Relaxed structures from a DFT study of Mg on Al's site next to Zn on Al's site in Al2O3 (R-3c)

They can include metastable forms, forms that only their symmetry keeps from distorting, and reference structures, such as a clean host or a free molecule. Many lattices were held, and may come from another functional. Learned potentials proposed many of the starting structures, and made any amorphous part.

A supercell with the defect (74 Al, 1 Mg, 114 O and 1 Zn atoms, charge +1, net moment 3 μB), relaxed in HSE06:
190
Lattice="4.7596 10.9917 -4.3321 7.1393 -9.6178 -4.3321 -11.8989 -1.374 -4.3321" pbc="T T T"
Al -0.005 0 -11.091
Al 0.011 -2.741 -10.608
Al -2.387 1.378 -10.597
Al 2.375 1.365 -10.595
O -3.127 -5.398 -9.76
O -3.119 -2.88 -9.779
O -0.724 -1.264 -9.768
O -3.29 -0.003 -9.812
O 1.457 -0.007 -9.75
O 6.217 0.002 -9.756
O 4.026 1.253 -9.755
O -0.921 -4.104 -9.718
O 1.648 -2.855 -9.746
O 4.033 -1.261 -9.749
O -0.736 1.254 -9.744
O 1.648 2.848 -9.747
O -3.113 2.872 -9.747
O -0.922 4.114 -9.745
O -3.101 5.39 -9.749
Al -2.389 -1.366 -8.997
Al -4.791 -5.517 -8.907
Al 0.012 -5.508 -8.888
Al 2.389 -1.379 -8.906
Al 7.137 -1.376 -8.922
Al -0.003 2.742 -8.901
Al 4.762 2.718 -8.933
Al -2.385 6.877 -8.905
Al -4.721 2.835 -8.835
Al -2.435 -4.22 -8.474
Al -4.764 -8.254 -8.426
Al 2.39 -4.122 -8.421
Al 0.028 -0.009 -8.446
Al 4.759 -0.009 -8.427
Al 9.521 0 -8.443
Al -2.364 4.141 -8.419
Al 2.371 4.113 -8.429
Al -4.757 8.251 -8.428
Mg -4.696 -0.041 -8.293
O -1.508 -2.743 -7.766
O -3.842 -9.621 -7.581
O -6.418 -8.362 -7.58
O -1.655 -8.359 -7.577
O -4.037 -6.774 -7.581
O 0.723 -6.761 -7.574
O -6.221 -5.499 -7.582
O -1.464 -5.515 -7.583
O 3.299 -5.489 -7.566
O -4.031 -4.274 -7.583
O 0.744 -4.246 -7.569
O 5.488 -4.233 -7.58
O -6.388 -2.631 -7.589
O 3.109 -2.634 -7.578
O 7.857 -2.642 -7.597
O -3.71 -1.582 -7.609
O 0.926 -1.38 -7.583
O 5.677 -1.384 -7.595
O 10.44 -1.372 -7.587
O -6.5 -0.098 -7.579
O -1.677 -0.093 -7.65
O 3.107 -0.113 -7.582
O 7.87 -0.132 -7.609
O 0.72 1.476 -7.586
O 5.478 1.488 -7.59
O 10.251 1.486 -7.603
O -4.006 1.611 -7.562
O 3.283 2.737 -7.595
O 8.04 2.742 -7.573
O -6.22 2.758 -7.594
O -1.45 2.76 -7.578
O 0.73 4.007 -7.58
O -4.023 4.072 -7.577
O -6.419 5.614 -7.57
O -1.646 5.618 -7.58
O 3.119 5.599 -7.583
O -3.835 6.885 -7.581
O 0.928 6.862 -7.573
O -6.411 8.133 -7.59
O -1.649 8.138 -7.587
O -4.035 9.73 -7.581
O 5.503 4.006 -7.544
Al 9.495 -2.736 -6.775
Al 7.153 1.321 -6.755
Al -7.143 -6.87 -6.737
Al -2.387 -6.887 -6.739
Al 2.376 -6.865 -6.734
Al -4.766 -2.811 -6.714
Al 0.088 -2.766 -6.696
Al 4.758 -2.753 -6.739
Al -7.148 1.382 -6.739
Al -2.396 1.419 -6.718
Al 2.353 1.356 -6.739
Al -4.758 5.522 -6.731
Al 0 5.493 -6.736
Al 4.76 5.515 -6.713
Al -2.382 9.618 -6.744
Al 2.381 -9.614 -6.26
Al -4.757 -5.523 -6.255
Al -0.002 -5.51 -6.251
Al 4.755 -5.5 -6.255
Al -7.143 -1.356 -6.269
Al 2.405 -1.366 -6.25
Al 7.116 -1.382 -6.276
Al -9.525 2.74 -6.262
Al -0.004 2.753 -6.256
Al 4.645 2.755 -6.31
Al -2.377 6.874 -6.258
Al 2.374 6.87 -6.253
Al 7.148 6.879 -6.252
Zn -2.376 -1.348 -6.158
Al -4.75 2.762 -6.231
O 6.358 2.799 -5.557
O 6.39 0.121 -5.467
O 4.031 -9.729 -5.423
O 1.647 -8.132 -5.408
O 6.41 -8.137 -5.422
O -0.913 -6.88 -5.401
O 3.835 -6.872 -5.406
O -3.102 -5.629 -5.412
O 1.645 -5.615 -5.398
O 6.402 -5.618 -5.414
O -5.489 -4.028 -5.415
O -0.722 -4.009 -5.428
O 4.035 -4.012 -5.412
O -3.328 -2.852 -5.405
O 1.49 -2.756 -5.407
O 6.216 -2.753 -5.418
O -8.055 -2.74 -5.42
O -10.25 -1.485 -5.414
O -5.463 -1.483 -5.443
O -0.627 -1.506 -5.419
O 4.042 -1.48 -5.412
O -7.878 0.118 -5.402
O 1.656 0.113 -5.418
O -3.174 0.241 -5.403
O -10.447 1.371 -5.416
O -5.7 1.39 -5.413
O -0.927 1.371 -5.429
O 3.83 1.383 -5.422
O -7.876 2.648 -5.416
O 1.646 2.633 -5.42
O -3.103 2.691 -5.394
O -5.492 4.242 -5.41
O -0.726 4.239 -5.414
O 4.007 4.244 -5.421
O -3.303 5.514 -5.405
O 1.458 5.497 -5.414
O 6.215 5.517 -5.4
O -0.729 6.759 -5.423
O 4.028 6.764 -5.414
O 1.652 8.357 -5.428
O 6.414 8.358 -5.414
O 3.837 9.616 -5.427
Al 4.765 -8.25 -4.58
Al -2.357 -4.159 -4.554
Al 2.397 -4.132 -4.562
Al -9.523 -0.001 -4.574
Al -4.78 0.018 -4.569
Al 0.01 0.02 -4.565
Al 4.777 0.021 -4.573
Al -2.374 4.144 -4.563
Al 2.364 4.122 -4.571
Al 4.763 8.251 -4.581
Al 2.392 -6.874 -4.095
Al -4.762 -2.751 -4.072
Al 0.015 -2.751 -4.064
Al 4.76 -2.739 -4.092
Al -7.151 1.372 -4.094
Al -2.399 1.394 -4.083
Al 2.386 1.375 -4.085
Al -0.005 5.494 -4.096
Al 4.75 5.504 -4.083
O -1.647 -2.863 -3.261
O -4.023 -1.259 -3.267
O -6.219 0 -3.254
O -1.461 -0.004 -3.272
O 3.288 -0.011 -3.256
O 0.728 1.263 -3.253
O 0.917 4.123 -3.251
O 3.106 -5.387 -3.245
O 0.925 -4.125 -3.243
O 3.114 -2.862 -3.244
O 0.732 -1.261 -3.241
O -4.043 1.273 -3.226
O -1.651 2.863 -3.243
O 3.097 2.873 -3.25
O 3.106 5.398 -3.24
Al -2.378 -1.373 -2.419
Al 2.385 -1.372 -2.406
Al -0.003 2.747 -2.408
Al 0.004 -0.002 -1.926
